First-principles data

Task: estimate the HSE06+BSE result for LiTlZrF$_6$ [P312, trigonal].
Answer: binding energy of the lowest direct exciton 2.015 eV, energy of the lowest bright exciton 5.042 eV and refractive index at 589 nm with excitons 1.691

Task: estimate the LAK result for AgCu2GaO4 [I-42m] (remark: doubtful: it includes the strain energy of another functional's geometry).
Answer: formation energy -1.14 eV/atom

Task: estimate the evGW0@r²SCAN result for cobalt(III) bromide (CoBr$_3$) [C2/m, monoclinic] (fixed RhBr$_3$ cell).
Answer: calculated band gap 2.65 eV

Task: estimate the DFT-PBEsol result for Li$_3$Ta$_2$NbO$_9$ [Cmmm, orthorhombic] (remark: without LO-TO splitting).
Answer: highest zone-center phonon frequency 954 cm-1

Task: estimate the PET-MAD-S 1.6 (machine-learned potential) result for Cd$_7$S$_4$Te$_3$ [Imm2, orthorhombic].
Answer: elastic Debye temperature 179.4 K

Task: estimate the RPA@r²SCAN result for NbRuCu$_4$ [F$\bar{4}$3m, cubic].
Answer: formation energy 0.00 eV/atom

Task: estimate the DFT-HSE06 result for ScZrN$_2$ [C2/m, monoclinic].
Answer: calculated band gap 0.00 eV

Q: What does SevenNet-l3i5 (machine-learned potential) give for HfZr$_2$Al [P4/mmm, tetragonal] (remark: without LO-TO splitting)?
A: The highest zone-center phonon frequency is 252 cm-1.